First-principles data

HSE06+D3(BJ) run on rhombohedral C4Cl3CoO4Ge (R3, rhombohedral), with the lattice vectors of C4Cl3CoO4Si finished: calculated band gap = 4.64 eV
DFT (LDA) run on trigonal MoW3S7Te (P3m1, trigonal) finished: calculated band gap = 0.27 eV